r2SCAN+rVV10 run on α-cristobalite SiO2(101) surface with 4.9 single silanols/nm², etch step (*O)3SiF + HF(g) + H2O(g) → (*O)2SiF2 + *OH + H2O(g) (HF breaking the Si-O back bond, with H2O as the proton's relay; biaxially strained by -4%), simulation cell of 1.50 nm² (remark: not checked against measurements; a better way to the gas may need less) finished: desorption energy of the gaseous product = 0.41 eV